DFT results

Crystal & Space group & Case & Functional & Work function [eV] \\
\hline
tetragonal WSi(001) surface & P4/nmm & 11.2-Å-thick slab & GGA-PBEsol & 4.33 \\
tetragonal DyMn$_{2}$Ge$_{2}$(100) surface & I4/mmm & 3.9-Å-thick slab & PBEsol+SOC & 4.21 \\